| Crystal | Symmetry | Functional | PBEsol energy gap between non-f states at the valency found in the Hubbard-I limit [eV] |
|---|---|---|---|
| TbVO4 | I41/amd | DFT (PBEsol) | 3.0 |